DFT results

[PET-MAD-S 1.6 (machine-learned potential)] Ti5Ru3 (space group P4/mmm), (110) surface, 8.6 Å film: surface energy per unit area = 2.53 J/m^2
[DFT (r2SCAN)] RuCoNi (space group C2/m), (100) surface, 15.7 Å film: work function = 4.53 eV
[DFT (PBEsol)] RuCrNb2N2 (space group P4mm, No. 99), (110) face, 6.4 Å thick film: work function = 3.85 eV
[DFT (r2SCAN)] K4RbCsBr6 (space group C2/m, No. 12): average distance from Cs to its 6 nearest neighbors = 3.567 Å, average distance from Rb to its 6 nearest neighbors = 3.474 Å
[r2SCAN+SOC] Au2Nb (space group P6/mmm, No. 191), (10-10) face, 16.0 Å thick film: mean density of states in a window of roughly ±0.2 eV centred on E_F = 0.618 states/eV per atom
[r2SCAN+rVV10] sigma-nickel diphosphate (remark: not the ground state): maximum site-projected spin moment = 1.728 Bohr magnetons
[r2SCAN+SOC] Au2Ta (space group Cmmm, No. 65): volume per atom = 17.0 A^3/atom
[optPBE-vdW] HfSc2Ca3As6 (space group C2/m, No. 12), (010) face, 5.9 Å thick film: mean density of states in a window of roughly ±0.2 eV centred on E_F = 0.560 states/eV per atom
[r2SCAN+D3(BJ)] NbIr3 (space group Pm-3m), Al substituting for Nb, 1 in 8 (remark: doubtful): substitutional energy = 0.69 eV
[MACE-MPA-0 (machine-learned potential)] Mn3Zr3Ge2Si (space group P-62m, No. 189): elastic stiffness coefficient c44 = 102.3 GPa, VRH Poisson's ratio = 0.277, polycrystalline longitudinal sound velocity = 5.449 km s⁻¹, isotropic aggregate V_S = 3.026 km s⁻¹, Debye temperature from elastic wave velocities = 396.9 K
[PET-OMAD-S (machine-learned potential)] ordered PtS0.5Se0.75Te0.75, Br dopant on a Te site (Br_Te) (site 1 of 3) in a sheet, 1 out of 6 (remark: doubtful: it includes the strain energy of another functional's geometry): substitutional energy = 0.31 eV
[hybrid DFT (HSE06)] Zn4La3Mg (space group R-3m, No. 166), (10-10) face, 7.3 Å thick film (remark: doubtful: it includes the strain energy of another functional's geometry): surface energy per unit area = 0.95 J/m^2